- hexagonal niobium(III) nitride [P-6m2], Pt_i: RPBE on r2SCAN geometries (remark: not checked against measurements; it pushes an atom of N off its site) dissolution energy of Pt, referenced to bulk Pt 10.73 eV
- Ti5Si3 [P63/mcm], Cd on Si's site: optB86b-vdW on r2SCAN geometries (remark: not checked against measurements) Cd impurity formation energy, referenced to bulk Cd and bulk Si 2.88 eV
- interstitially incorporated Ir in amorphous La2O3, charge state -1, EF at midgap, averaged over the lowest-energy site of each cell: r²SCAN (remark: not checked against measurements; a learned potential made the glass; charge or spin leaves the guest in some cells; an electronic state is unsure; the glass settled further in some cells) dissolution energy relative to bulk Ir 2.80 eV, incorporation energy relative to an isolated Ir atom -4.31 eV
- hexagonal molybdenum monocarbide [P-6m2], Ni_C: PBEsol on r2SCAN geometries (remark: not checked against measurements) dissolution energy of Ni with bulk Ni and diamond as reference states 4.73 eV
- cubic ruthenium monosilicide [Pm-3m], Na_Si, Δμi ≤ 0 and vacancy E_f ≥ 0 as the only bounds on the rich limits, no limits from other compounds: PBEsol on r2SCAN geometries (remark: not checked against measurements; may not be converged with the cell's size) heat of solution of bulk sodium at the Ru-rich limit 0.87 eV, heat of solution of bulk sodium at the Si-rich limit 1.79 eV
- IrO2 [P42/mnm], Ti on Ir's site, rich limits set by the pure elements or spontaneous vacancies, ignoring other compounds: PBEsol on r2SCAN geometries (remark: not checked against measurements) heat of solution of bulk titanium at the Ir-rich limit -6.31 eV, heat of solution of bulk titanium at the O-rich limit -8.96 eV
- VSi2 [P6222], C trapped at a vacancy of Si, C next to 5 Si and 5 V, including the vacancy's formation, C taken from diamond, removed Si referred to the pure element: r2SCAN+rVV10 on rescaled r2SCAN geometries (remark: not checked against measurements) solution energy without ZPE correction 3.25 eV
- hexagonal hafnium diboride [P6/mmm], Mg_Hf: optB86b-vdW on r2SCAN geometries (remark: not checked against measurements; may not be converged with the cell's size) Mg impurity formation energy, referenced to bulk Mg and bulk Hf 2.60 eV
- tetragonal moly disilicide [I4/mmm], Cd_Si, Δμi ≤ 0 and vacancy E_f ≥ 0 as the only bounds on the rich limits, no limits from other compounds: PBEsol on r2SCAN geometries (remark: not checked against measurements; may not be converged with the cell's size) heat of solution of bulk cadmium at the Mo-rich limit 1.82 eV, heat of solution of bulk cadmium at the Si-rich limit 2.72 eV
- NbAl3 [I4/mmm], B trapped at a vacancy of Al, the lowest of the inequivalent Al sites, B next to 4 Nb and 8 Al, including the vacancy's formation, B taken from B2H6 with release of H2, removed Al referred to the pure element: r²SCAN (remark: not checked against measurements) solution energy without ZPE correction 2.07 eV, dissolution energy including zero-point vibrational energy 1.67 eV
- tetragonal TiTaN2 [I4_1/amd], oxygen trapped by the titanium vacancy, O next to 1 Ti and 2 Ta and 3 N, including the vacancy's formation, O taken from O2 gas, removed Ti referred to the pure element: RPBE on rescaled r2SCAN geometries (remark: not checked against measurements; the real crystal is probably full of vacancies, unlike this ideal one) solution energy without ZPE correction 1.56 eV, energy of solution corrected for zero-point vibrations using r2SCAN frequencies 1.63 eV
- ZrB2 [P6/mmm], Zn on the B site, element-rich limits at μi = μi(pure element) or where a vacancy formation energy reaches zero, other compounds neglected: r²SCAN (remark: not checked against measurements; may not be converged with the cell's size) heat of solution of bulk zinc at the Zr-rich limit 1.17 eV, heat of solution of bulk zinc at the B-rich limit 2.77 eV
- amorphous-phase Sc2O3, one Ne atom, at the minimum-energy site of one simulation cell, centre 2.06 Å from the closest atom of the guest-free glass, closest contact Ne···O = 2.33 Å: r2SCAN on r2SCAN+rVV10 geometries (remark: not checked against measurements; a learned potential made the glass) solution energy (relative to the free gas, negative if bound) 1.20 eV
- cubic hafnium(IV) carbide [Fm-3m], Co_i: r²SCAN (remark: not checked against measurements) dissolution energy of Co, referenced to bulk Co 5.81 eV
- orthorhombic titanium disilicide [Cmcm], Ca_Ti: RPBE on r2SCAN geometries (remark: not checked against measurements) Ca impurity formation energy, referenced to bulk Ca and bulk Ti 2.41 eV
- interstitially incorporated Be in amorphous Ni55W45, geometry-optimized from the largest cavities, site average: r²SCAN (remark: not checked against measurements; a learned potential made the glass) dissolution energy relative to bulk Be -0.50 eV, insertion energy at the transition state of the easiest hop, with respect to bulk Be 0.79 eV
- hexagonal hafnium metal [P6_3/mmc], vacancy-trapped carbon, C coordination: 6 Hf, vacancy E_f included, reference state: C (diamond): RPBE on rescaled r2SCAN geometries (remark: not checked against measurements; a site further from the vacancy may bind it more) solution energy without ZPE correction 0.43 eV
- WSi2 [I4/mmm], Ga on W's site: r²SCAN (remark: not checked against measurements; may not be converged with the cell's size) Ga impurity formation energy, referenced to bulk Ga and bulk W 4.64 eV
- trigonal tantalum heminitride [P-31m], Pt_N, lowest of the nonequivalent sites, elemental-reference or zero-vacancy-energy bounds for the rich limits, equilibrium with other compounds disregarded: optB86b-vdW on r2SCAN geometries (remark: not checked against measurements) heat of solution of bulk platinum at the Ta-rich limit 4.37 eV, heat of solution of bulk platinum at the N-rich limit 7.46 eV
- amorphous Na2Si2O5, one H2O molecule, at one cell's lowest site, centred 1.42 Å from the nearest atom of the undisturbed glass, closest contact H to O 1.56 Å: rev-vdW-DF2 on r2SCAN+rVV10 geometries (remark: not checked against measurements; a learned potential made the glass; bonds of the glass change; for the intact gas, which may also react with the glass) solution energy (relative to the free gas, negative if bound) -1.18 eV
- cubic rhodium aluminide [Pm-3m], Re_Rh: r²SCAN (remark: not checked against measurements) Re impurity formation energy, referenced to bulk Re and bulk Rh 1.75 eV
- amorphous-phase Nb2O5, one H2O molecule, at the minimum-energy site of one simulation cell, centre 2.4 Å from the closest atom of the guest-free glass, closest contact H···O = 1.64 Å: r2SCAN on r2SCAN+rVV10 geometries (remark: not checked against measurements; a learned potential made the glass; for the intact gas, which may also react with the glass) solution energy (relative to the free gas, negative if bound) -1.25 eV
- IrSi [Pnma], interstitial Cu: RPBE on r2SCAN geometries (remark: not checked against measurements) dissolution energy of Cu, referenced to bulk Cu 1.61 eV
- interstitially incorporated Ta in amorphous Si2N2O, q = 0, ensemble mean over amorphous models, lowest-energy site in each: r2SCAN+rVV10 on r2SCAN geometries (remark: not checked against measurements; a learned potential made the glass; the guest binds to a flaw of the glass in some cells) dissolution energy relative to bulk Ta 1.77 eV, incorporation energy relative to an isolated Ta atom -6.53 eV
- orthorhombic rhodium monosilicide [Pnma], Ag_Rh, Δμi ≤ 0 and vacancy E_f ≥ 0 as the only bounds on the rich limits, no limits from other compounds: r²SCAN (remark: not checked against measurements) heat of solution of bulk silver at the Rh-rich limit 2.36 eV, heat of solution of bulk silver at the Si-rich limit 0.66 eV
- hexagonal dipalladium silicide [P-62m], Pt_Pd, lowest of the nonequivalent sites, elemental-reference or zero-vacancy-energy bounds for the rich limits, equilibrium with other compounds disregarded: r²SCAN (remark: not checked against measurements) heat of solution of bulk platinum at the Pd-rich limit -0.17 eV, heat of solution of bulk platinum at the Si-rich limit -1.21 eV
- interstitially incorporated Pt in amorphous Ru46W28N26, geometry-optimized from the largest cavities, site average: PBEsol on r2SCAN geometries (remark: not checked against measurements; a learned potential made the glass; an estimate, as the glass settled further at some sites) dissolution energy relative to bulk Pt 0.45 eV
- interstitially incorporated Rh in amorphous Al2SiO5, charge state +2, EF at midgap, averaged over the lowest-energy site of each cell: r²SCAN (remark: not checked against measurements; a learned potential made the glass) dissolution energy relative to bulk Rh 3.89 eV, incorporation energy relative to an isolated Rh atom -1.52 eV
- cubic titanium(III) nitride [Fm-3m], Ga_N, Δμi ≤ 0 and vacancy E_f ≥ 0 as the only bounds on the rich limits, no limits from other compounds: r²SCAN (remark: not checked against measurements) heat of solution of bulk gallium at the Ti-rich limit 4.64 eV, heat of solution of bulk gallium at the N-rich limit 6.85 eV
- interstitially incorporated B in amorphous TaC, geometry-optimized from the largest cavities, site average: r²SCAN (remark: not checked against measurements; a learned potential made the glass; the glass settled further at some sites) dissolution energy relative to bulk B 0.24 eV
- cubic cobalt disilicide [Fm-3m], phosphorus trapped by the silicon vacancy, P with 4 Co and 6 Si neighbors, incl. vacancy formation, μ_P from PH3 with H2 released, μ_Si from pure Si: RPBE on rescaled r2SCAN geometries (remark: not checked against measurements) solution energy without ZPE correction 0.25 eV, energy of solution corrected for zero-point vibrations using r2SCAN frequencies 0.08 eV
- interstitially incorporated Sb in amorphous TaC, geometry-optimized from the largest cavities, site average: RPBE on r2SCAN geometries (remark: not checked against measurements; a learned potential made the glass; the glass settled further at some sites) dissolution energy relative to bulk Sb 1.77 eV